Simulation summary

When a neutral H interstitial in MgGa12 (Im-3) (26-atom cell, Mg-rich) is calculated with DFT-PBEsol, the defect formation energy is 0.70 eV. We ran DFT-HSE06 on a neutral Pt monovacancy (next to 8 Pt, 2 W and 2 Zn) in tetragonal WPt$_{6}$Zn (P4/mmm) (supercell size: 32 atoms, reference: pure elements) (remark: doubtful: it includes the strain energy of another functional's geometry) and found that its defect formation energy is 1.82 eV. We ran DFT-HSE06 on a neutral Ti-on-Nb antisite (site 3 of 3) in Nb3TiC2Sn2 (P3m1) (32-atom cell, from the pure elements) (remark: doubtful: it includes the strain energy of another functional's geometry) and found that its defect formation energy is -0.47 eV. When a neutral Te vacancy (6-fold site) in In2HgTe2 (P-1) (30-atom cell, from the pure elements) is calculated with DFT-PBEsol, the defect formation energy is 1.40 eV. We ran DFT-PBEsol on a neutral Pt monovacancy (4-fold site) in tetragonal Ca$_{2}$RuPt$_{3}$Si$_{4}$ (P$\bar{4}$m2) (supercell size: 40 atoms, reference: pure elements) and found that its defect formation energy is 3.49 eV. When neutral antisite Te on the Cu sublattice in monoclinic SrScCuTe$_{3}$ (P2$_{1}$/m) (supercell size: 24 atoms, reference: pure elements) is calculated with DFT-HSE06 (remark: doubtful: it includes the strain energy of another functional's geometry), the defect formation energy is 1.73 eV. We ran DFT-r2SCAN on a neutral native Y interstitial in tetragonal YZrAs (I4/mmm) (supercell size: 30 atoms, reference: pure elements) and found that its defect formation energy is 5.12 eV. We ran DFT-HSE06 on a neutral Y monovacancy (16-fold site) in tetragonal Y$_{2}$Rh$_{5}$P$_{2}$ (P4/mmm) (supercell size: 36 atoms, reference: pure elements) (remark: doubtful: it includes the strain energy of another functional's geometry) and found that its defect formation energy is 5.30 eV. When neutral antisite Zr on the Al sublattice in tetragonal ZrCr$_{2}$Al$_{4}$ (I4/mmm) (supercell size: 28 atoms, reference: pure elements) is calculated with DFT-PBEsol, the defect formation energy is 1.53 eV. We ran DFT-r2SCAN on neutral antisite C on the N sublattice (site 2 of 4) in triclinic Zr$_{3}$Nb$_{5}$C$_{4}$N$_{4}$ (P1) (supercell size: 32 atoms, reference: pure elements) and found that its defect formation energy is 1.80 eV. We ran DFT-HSE06 on neutral O in an interstitial position in hexagonal MnPd$_{3}$ (P6$_{3}$/mmc) (24-atom simulation cell, Mn-rich chemical potentials) (remark: doubtful: it includes the strain energy of another functional's geometry) and found that its defect formation energy is 0.20 eV. We ran vdW-DF3-opt1 on a neutral C monovacancy (site 1 of 2) in monoclinic Hf$_{4}$Ti$_{2}$Al$_{3}$C$_{3}$ (C2/c) (supercell size: 24 atoms, reference: pure elements) (remark: doubtful: it includes the strain energy of another functional's geometry) and found that its defect formation energy is 3.35 eV. When a neutral Si monovacancy in orthorhombic Ti$_{3}$VSi$_{2}$Ge$_{2}$ (Pmmm) (supercell size: 32 atoms, reference: pure elements) is calculated with DFT-PBEsol, the defect formation energy is 2.12 eV. We ran DFT-PBEsol on a neutral P-on-B antisite (next to 4 P) in B6P3AsSb2 (Cm) (36-atom cell, from the pure elements) and found that its defect formation energy is 2.29 eV. When a neutral Mg-on-Au antisite (site 3 of 3) in Sr2MgAu4Ge3 (P-4m2) (30-atom cell, from the pure elements) is calculated with DFT-r2SCAN, the defect formation energy is 1.43 eV. We ran SevenNet-l3i5 (machine-learned potential) on a neutral Sb-on-Ag antisite (6-fold site) in LaAg3Sb2 (P-3m1) (36-atom cell, from the pure elements) and found that its defect formation energy is 0.94 eV.